compound & symmetry & case & theory & remark & ²⁷Al isotropic hyperfine coupling constant [MHz] & ²⁷Al dipolar hyperfine coupling b (A∥ = a_iso + 2b) [MHz] \\
\hline
AlN & - & Be_Al–Ti_Al center, charge -1, spin 1/2, about Cs symmetry, nucleus: Al with 4 N at 1.87 to 1.92 Å, 3.26 Å from the atom with the most spin, mean of 2 alike & PBEsol on HSE06 geometries & the isotropic part lacks core polarization & 14.2 & 1.14 \\
alpha-Al2O3 & R-3c & Ga_Al–La_Al center, charge +1, spin 1/2, about C1 symmetry, nucleus: Al with 6 O at 1.85 to 1.98 Å, 1.87 Å from the atom with the most spin & DD-PBE0 on HSE06 geometries & the isotropic part lacks core polarization & -14.8 & 0.82 \\